Simulation summary

[r²SCAN] N_O-F complex near the a-HfO2/a-In2O3 interface, 0.6 Å into the amorphous In2O3 from interface 1 (remark: one site in one model; one charge is only metastable; the glass itself may hold the carrier; the defect moves or rebonds away from this site; an unsure charge correction; its depth differs with its charge; the same calculation in HSE06 missed its lab check): transition level above valence band of amorphous In2O3 (+4/+3) = 1.63 eV, transition level above valence band of amorphous In2O3 (+4/-2) = 1.56 eV